r²SCAN+rVV10 predicts that SrCaBi in P4/nmm has an optical reflectivity R at 450 nm of 41 %, an optical reflectivity R at 550 nm of 30 %, an optical reflectivity R at 633 nm of 33 % and an optical reflectivity R at 650 nm of 32 %.